Within the study of adsorption in HSE06+D4 (starting from r²SCAN's structures), a shandite-type Sn2Ni3S2(0001) slab is found to have a hydrogen adsorption energy E_ads at the HSE06-D4 level of 0.02 eV, a CO adsorption energy (HSE06+D4) of -0.79 eV and an E_ads(H) − E_ads(CO) (HSE06+D4) of 0.80 eV.

Within the study of adsorption in HSE06+D4 (starting from r²SCAN+rVV10's structures), a Pd6Ge2Te(10-12) slab in P-62c is found to have a hydrogen adsorption energy E_ads at the HSE06-D4 level of -0.41 eV.

Within the study of adsorption in HSE06+D4 (starting from r²SCAN's structures), a BeCu4Si2S7(010) slab in Cc (slab: large) (remark: at this coverage) is found to have a hydrogen adsorption energy E_ads at the HSE06-D4 level of -0.08 eV.

Within the study of adsorption in HSE06+D4 (starting from r²SCAN's structures), a Ti2ScAgTe6(0001) slab in P-31m is found to have a hydrogen adsorption energy E_ads at the HSE06-D4 level of 0.84 eV, a CO adsorption energy (HSE06+D4) of -0.67 eV and an E_ads(H) − E_ads(CO) (HSE06+D4) of 1.52 eV.